Simulation summary

DFT-r2SCAN gives ordered TiGa0.5Al0.5 in P4/mmm (biaxially strained by +2.25% in the (001) plane) a computed bandgap of 0.00 eV.
HSE03 gives ordered Cd0.5Hg0.5S in P3m1 (uniaxially strained by +1% along [11-20]) a computed bandgap of 0.90 eV.
In experiments on SrSe (NaCl type, Fm-3m) at ambient pressure, the band gap is 3.81 eV (single crystal, 2 K, indirect, X conduction band to Gamma valence band). HSE06@PBE gives NaCl-type strontium selenide (pressurized to 8 GPa) a computed bandgap of 2.83 eV.
DFT-r2SCAN predicts that Cr2WNbN2 in P4/nmm (biaxially strained by -0.75% in the (100) plane) has a computed bandgap of 0.00 eV.
In the lab, unstrained BN (hexagonal, P63/mmc) shows a band gap of 6.0 eV (direct). PBE0@PBE predicts that hexagonal boron nitride (uniaxially strained by +1.5% along [1-100]) has a computed bandgap of 5.50 eV.
DFT-PBEsol predicts that VNbTi2N4 in Pmmm (biaxially strained by -1% in the (001) plane) has a computed bandgap of 0.00 eV.
PBE+D4 gives bütschliite CaK2C2O6 (biaxially strained by +1.5% in the (0001) plane) a computed bandgap of 4.44 eV.
Experimentally, Mg0.5Zn0.5O (alloy) has a band gap of 4.5 eV (film). WC gives ordered Mg0.5Zn0.5O in P3m1 (uniaxially strained by +0.8% along [0001]) a computed bandgap of 1.60 eV.